DFT results

At the PW91 level, a (001)-oriented slab of LaSe (approximately 9 Å thick, with Gd on the outermost La sites) shows a magnetic moment per atom of 2.27 μ_B/atom.

At the DFT-PBE level, Bi on the Cd site (Bi_Cd) in K2CdSiSe4 in No. 82 (1 in every 4 substituted) (remark: doubtful) shows a unit-cell edge length c of 8.807 angstrom.